DFT results

* arsenic dangling bond with two Ga neighbours and one Al neighbour plus an added H atom, near an Al2O3/GaAs(001) (As-terminated) interface, 1.0 Å into the GaAs from interface 2, the lower As-terminated (001) face of GaAs against Al2O3: r²SCAN (remark: one site in one model; this method missed its lab check) arsenic-hydrogen bond length, charge state 0 1.520 angstrom, ν̃_harm(As-H), charge state 0 2077 cm^-1, anharmonic arsenic-hydrogen stretching wavenumber, charge 0 1950 cm^-1, harmonic ω(As-D) at charge state 0 1479 cm^-1, anharmonic ν(As-D), q = 0 1415 cm^-1